Computed values

formula; space group; method; result
C₁₄H₁₂B₂O₄; P2₁/c, no. 14; r2SCAN+rVV10; "electron density-of-states effective mass 5.2 mₑ; conduction-band effective DOS at 300 K 3e+20 cm⁻³; energy difference between the first and second conduction bands 0.00 eV; mh 1.8 mₑ; hole density-of-states effective mass 2.9 mₑ; 300 K effective density of valence-band states NV 1.2e+20 cm⁻³"
WMnIr₆; P6̄m2, no. 187; DFT (r2SCAN); "11 component of the elastic stiffness tensor in Voigt notation 598 GPa; 12 component of the elastic stiffness tensor in Voigt notation 199 GPa; 13 component of the elastic stiffness tensor in Voigt notation 191 GPa; 33 component of the elastic stiffness tensor in Voigt notation 642 GPa; 44 component of the elastic stiffness tensor in Voigt notation 143 GPa"
Pd₇AgP₂; I4/mmm, no. 139; DFT (r2SCAN); bulk resistivity times mean free path along the axis where the product is largest 15.5 ×10⁻¹⁶ Ω m²
TlErMgBr₆; P3̄1c, no. 163; r2SCAN+rVV10 shifted to the HSE06 gap; "refractive index in the long-wavelength limit 1.89; optical dielectric constant 3.59; index of refraction at 589 nm 1.95; Δn(λ → ∞) 0.000; birefringence at 589 nm 0.001; Abbe no. 24"